Simulation summary

Q: What does r2SCAN give for a neutral scandium vacancy (VSc) (14-fold site) in Sc4CSb2 in I4/mmm (35-atom cell, from the pure elements)?
A: The formation enthalpy is 1.8 eV.

Task: estimate the HSE06 result for the (100) Cu2CdSiS4 surface in I-42m (5.4 Å film).
Answer: ionization potential 6.4 eV

Q: What does PBEsol give for the (100) facet of CoAg3Cu2 intermetallic in C2/m (8.2 Å film)?
A: The calculated energy gap is 0.0 eV.

Q: What does LDA give for the (100) facet of FeCo3Pd3 intermetallic in Imm2 (6.6 Å film)?
A: The electronic density of states near the Fermi level (within about 0.2 eV) is 1.126 states/eV per atom, the degree of spin polarisation around EF is -71.66 % and the largest local magnetic moment (spin contribution) is 3.116 μB.

Q: What does r2SCAN give for the (100) surface of Cd3Zn2Se2Te3 in Imm2 (6.5 Å film)?
A: The ionization potential is 5.4 eV.

Task: estimate the vdW-DF-cx result for the (010) facet of IrSn4 intermetallic in Ccce (5.7 Å film).
Answer: workfunction 4.1 eV

Task: estimate the HSE06 result for the (100) facet of lanthanum manganese iron silicide LaMnFeSi2 in I-4m2 (7.9 Å film).
Answer: electronic density of states near the Fermi level (within about 0.2 eV) 0.340 states/eV per atom, degree of spin polarisation around EF 12.57 % and largest local magnetic moment (spin contribution) 3.927 μB

Task: estimate the MACE-MPA-0 (machine-learned potential) result for the (001) facet of La4Y4Sc intermetallic in I4/mmm (5.1 Å film).
Answer: surface energy per unit area 0.8 J/m^2

Q: What does HSEsol give for Ag substituting for Si in B20 NiSi in P213 (1 in 16)?
A: The electronic density of states near the Fermi level (within about 0.4 eV) is 0.204 states/eV per atom.

Q: What does r2SCAN give for Ni6ZnSn in P-6m2?
A: The unit-cell parameter a is 5.148 angstrom and the lattice parameter c is 4.128 angstrom.

Q: What does r2SCAN+rVV10 give for a two-dimensional (2D) nanosheet of tantalum nickel sulfide Ta2NiS4 in P-3m1 (2 layers) (remark: doubtful)?
A: The workfunction is 5.8 eV.

Task: estimate the EAM (force field) result for the (11-20) facet of AgAl6 intermetallic in R-3m (5.7 Å film).
Answer: surface energy per unit area 1.1 J/m^2

Q: What does PBEsol+DMFT give for ruthenium incorporated on the zinc sublattice (RuZn) in zinc tungstate in P2/c (1 in 4)?
A: The largest long-lived d-shell local moment in the paramagnetic state is 0.026 μB and the maximum equal-time d-shell moment is 1.026 μB.

Task: estimate the HSE06 result for the (001) surface of Na4UO5 in I4/m (4.6 Å film).
Answer: surface energy per unit area 0.5 J/m^2

Task: estimate the HSE06 result for a neutral Cd-on-Hg antisite in MgCd2HgSe4 in Pmm2 (32-atom cell).
Answer: calculated max. energy gap near EF 1.527 eV and calculated gap between the highest occupied and lowest unoccupied levels 1.527 eV

Task: estimate the optB88-vdW result for a two-dimensional (2D) nanosheet of LaHCl2 in R3m (1 layer).
Answer: ionization potential 7.8 eV

Q: What does PBEsol give for a neutral Pd vacancy in BaCa3Pd in Pm-3m (40-atom cell)?
A: The electronic density of states near the Fermi level (within about 0.4 eV) is 0.927 states/eV per atom.

Task: estimate the r2SCAN result for the (11-20) surface of TiCo2Al2 in R3m (5.5 Å film) (remark: doubtful: the cells may differ in a second way, such as a distortion that only some of them made, so their differences needn't come from the stated change).
Answer: magnetic moment 0.3 μB/atom

Q: What does PBEsol give for Ba3Lu2O6 in I4/mmm?
A: The incompressibility is 97 GPa.

Task: estimate the r2SCAN+D3(BJ)-ATM result for the (11-20) surface of Sn3P4 in R-3m (8.2 Å film) (remark: doubtful: the gap is so narrow that the bands may be crossed or inverted).
Answer: calculated smallest valence-to-conduction band gap at the same k-point 0.165 eV

Q: What does r2SCAN+SOC give for aluminum incorporated on the germanium sublattice (AlGe) (site 1 of 2) in Ba4Ge2O in P21/m (1 in 8) (remark: doubtful: it includes the strain energy of another functional's geometry)?
A: The substitution energy E_sub is 1.2 eV.

Q: What does MS0 give for a neutral lanthanum vacancy (VLa) in lanthanum scandium nickel phosphide LaScNiP2 in P63mc (30-atom cell)?
A: The electronic density of states near the Fermi level (within about 0.4 eV) is 0.386 states/eV per atom.

Task: estimate the M05 result for cadmium incorporated on the copper sublattice (CdCu) in 3R delafossite YCuO2 (1 in 7).
Answer: calculated max. energy gap near EF 2.010 eV, calculated gap between the highest occupied and lowest unoccupied levels 1.410 eV, net spin magnetization integrated over the cell 1 μB and largest local magnetic moment (spin contribution) 0.223 μB
In the lab, undoped YCuO2 (phase not stated) shows an optical gap of 3.5 eV.

Q: What does PBEsol give for ScHfNi intermetallic in Pnma?
A: The formation energy is -0.4 eV atom⁻¹.